{"compound": "Na2CdS2", "space_group": "P3m1", "method": "BLYP", "remark": "doubtful: it includes the strain energy of another functional's geometry", "formation energy from the elements [eV per atom]": -1.10}
{"compound": "Na2CsSb", "space_group": "R-3m", "method": "PBEsol", "formation energy from the elements [eV per atom]": -0.40}
{"compound": "TiMgLi2Se4", "space_group": "P2/m", "method": "PBEsol", "formation energy from the elements [eV per atom]": -1.19}
{"compound": "Rh3Ti2Y", "space_group": "P4/mmm", "method": "r2SCAN", "formation energy from the elements [eV per atom]": -0.84}
{"compound": "MoRu", "space_group": "P21/m", "method": "r2SCAN", "formation energy from the elements [eV per atom]": 0.16}
{"compound": "Ag3Cu3Pt2", "space_group": "Fmmm", "method": "BLYP", "formation energy from the elements [eV per atom]": -0.01}
{"compound": "MgPt6Sn", "space_group": "P4/mmm", "method": "OFR2", "formation energy from the elements [eV per atom]": -0.49}
{"compound": "Na2GeBr2Cl2", "space_group": "Cmmm", "method": "r2SCAN", "formation energy from the elements [eV per atom]": -1.48}
{"compound": "La2Cd", "space_group": "Cmcm", "method": "PET-MAD-S 1.6 (machine-learned potential)", "remark": "doubtful: it relaxed to a cell whose proportions differ from the given one's by over 8%", "formation energy from the elements [eV per atom]": -0.25}
{"compound": "Ti2Te", "space_group": "I4/mmm", "method": "RPA@r2SCAN", "formation energy from the elements [eV per atom]": -0.46}
{"compound": "Cu2AgRh", "space_group": "Fm-3m", "method": "rev-vdW-DF2", "formation energy from the elements [eV per atom]": 0.13}
{"compound": "NbW5Ta2", "space_group": "I4/mmm", "method": "rMS-RPBEl", "formation energy from the elements [eV per atom]": -0.09}
{"compound": "stannite-type ZnCu2GeTe4", "method": "LDA", "remark": "doubtful: it includes the strain energy of another functional's geometry", "formation energy from the elements [eV per atom]": -0.12}
{"compound": "Cs2Pd3Se4", "space_group": "Fmmm", "method": "LDA", "remark": "doubtful: it includes the strain energy of another functional's geometry", "formation energy from the elements [eV per atom]": -0.73}
{"compound": "MgO2", "space_group": "Pa-3", "method": "rMS-RPBEl", "formation energy from the elements [eV per atom]": -1.60, "expt.": "formation enthalpy -148.9 kcal/mol (298 K)"}
{"compound": "Al2Na5", "space_group": "R-3m", "method": "SevenNet-0 (machine-learned potential)", "formation energy from the elements [eV per atom]": 0.13}
{"compound": "ThBaRb2Se4", "space_group": "P2/m", "method": "PBEsol", "formation energy from the elements [eV per atom]": -1.67}
{"compound": "NbScSr2O6", "space_group": "C2/m", "method": "HSE06", "formation energy from the elements [eV per atom]": -3.30}
{"compound": "Sc2AgZn", "space_group": "Cmcm", "method": "r2SCAN+D3(BJ)-ATM", "formation energy from the elements [eV per atom]": -0.35}
{"compound": "Hg2CdMg3Se2Te4", "space_group": "P1", "method": "PET-OMat-S (machine-learned potential)", "formation energy from the elements [eV per atom]": -0.64}
{"compound": "TiZrGe2Sb2", "space_group": "P4mm", "method": "rSCAN", "formation energy from the elements [eV per atom]": -0.55}
{"compound": "V2HfC2", "space_group": "R-3m", "method": "r2SCAN+rVV10+SOC", "formation energy from the elements [eV per atom]": -0.70}
{"compound": "ZnCd3SSeTe2", "space_group": "Cm", "method": "HSE06", "formation energy from the elements [eV per atom]": -0.67}
{"compound": "WTiS3Se", "space_group": "P3m1", "method": "r2SCAN+D3(BJ)", "formation energy from the elements [eV per atom]": -1.11}